An O atom (bonded to 1 In, 1 Ga and 1 Zn; 3.57 Å from the defect) at an O vacancy holding one H (charge +1; as H on metal; the missing O was bonded to 1 In, 1 Ga and 2 Zn; nearest metals Ga at 1.9 Å, Zn at 2.3 Å, Zn at 2.4 Å, In at 2.5 Å and Zn at 3.2 Å) in am-InGaZnO4 was studied in HSE06 on r2SCAN geometries (remark: such values missed their lab check; a learned potential made the glass; the sign means little, as η is near 1), where its ¹⁷O quadrupole coupling C_Q (eQV_zz/h) equals 5.02 MHz.